First-principles data

formula	system	method	remark	ΔE<sub>B</sub>(O 1s, initial state) with respect to the pristine-film O average [eV]	change in the atom's initial-state O 1s binding energy on introducing the defect [eV]
amorphous InGaZnO4 (cooled at 3 K/ps)	O atom (bonded to 1 In and 3 Ga; 2.55 Å from the defect) at an O vacancy holding two H (charge 0; as two H on metals; the missing O was bonded to 3 In and 1 Zn; nearest metals Zn at 1.9 Å, In at 2.2 Å, In at 2.2 Å, In at 2.3 Å and Ga at 3.1 Å)	DFT (r2SCAN)	not checked against measurements; a learned potential made the glass; with the core hole its sign may differ	0.31	0.01
indium zinc oxide (amorphous, 1 In per 3 Zn)	O atom (bonded to 1 In and 3 Zn; 3.37 Å from the defect) at interstitial H (charge +1; as a hydroxyl; nearest metals Zn at 2.1 Å, Zn at 2.4 Å, In at 2.6 Å, In at 2.7 Å and Zn at 2.7 Å)	DFT (r2SCAN)	not checked against measurements; a learned potential made the glass; includes a lasting rearrangement of the glass; without the cell's charged background, about 0.2 eV higher per unit of positive charge; with the core hole its sign may differ	0.33	0.47
gallium zinc oxide (amorphous, 1 Ga per 5 Zn)	O atom (bonded to 1 Ga and 3 Zn; 3.84 Å from the defect) at interstitial H (charge -1; as a hydroxyl; nearest metals Zn at 2.4 Å, Zn at 2.4 Å, Zn at 2.4 Å, Ga at 2.9 Å and Zn at 2.9 Å)	DFT (r2SCAN)	not checked against measurements; a learned potential made the glass; metals trap two of the electrons, and in HSE06 such forms are almost never as stable as charge +1; without the cell's charged background, about 0.2 eV higher per unit of positive charge; with the core hole its sign may differ	0.34	0.10
amorphous In-Ga-Zn oxide (In:Ga:Zn = 3:1:1)	O atom (bonded to 4 In; 3.00 Å from the defect) at an O vacancy holding two H (charge 0; as two H on metals; the missing O was bonded to 2 In and 2 Zn; nearest metals Zn at 1.9 Å, In at 2.2 Å, Zn at 2.5 Å, In at 2.5 Å and Zn at 3.0 Å)	DFT (r2SCAN)	not checked against measurements; a learned potential made the glass; with the core hole its sign may differ	0.36	0.09
amorphous 1:3:2 indium-gallium-zinc oxide	O atom (bonded to 1 In, 1 Ga and 2 Zn; 2.93 Å from the defect) at an O vacancy holding one H (charge -1; as H on metal; the missing O was bonded to 1 In, 1 Ga and 1 Zn; nearest metals Zn at 1.5 Å, Ga at 1.6 Å, In at 2.4 Å, Ga at 3.1 Å and Zn at 3.3 Å)	DFT (r2SCAN)	not checked against measurements; a learned potential made the glass; the structure isn't a minimum in HSE06; metals trap two of the electrons, and in HSE06 such forms are almost never as stable as charge +1; without the cell's charged background, about 0.2 eV higher per unit of positive charge; with the core hole its sign may differ	0.25	-0.21